Cl substituting for Si at the coincidence interface of Si-terminated CoSi2(111) with Ru(0001), one solute atom per 0.86 nm², matched at 7:13 surface cells, rotated by 5.2°, Ru strained by 2% and 2%; DFT-PBEsol (remark: not checked against measurements; an idealized interface, with no sites tried inside the Ru); segregation energy from a substitutional site in bulk CoSi2 (negative if bound) (most stable site): -0.25 eV
Ti_Si at the Σ9 (221)[1-10] STGB in fluorite-structured CoSi<sub>2</sub>, area per solute atom of 1.27 nm²; DFT-PBEsol (remark: not checked against measurements; the solute relaxes over 1 Å off that site); segregation energy from a substitutional site in bulk CoSi2 (negative if bound) (most stable site): -1.39 eV
B_Si substitutional defect at the coincidence-site-lattice interface of Si-terminated CoSi<sub>2</sub>(111) and Ti(0001), solute substituted into the most open Si site, one per 0.86 nm², 7:12 surface cells matched, rotation angle 10.9°, Ti strains -2.2% and -2.2%; DFT (r2SCAN) (remark: not checked against measurements; an idealized interface, with no sites tried inside the Ti; the partner has distorted; may depend strongly on the coverage; the host has moments that may be an artifact; the interface was relaxed in a higher electronic state); segregation energy from a substitutional site in bulk CoSi2 (negative if bound): -0.28 eV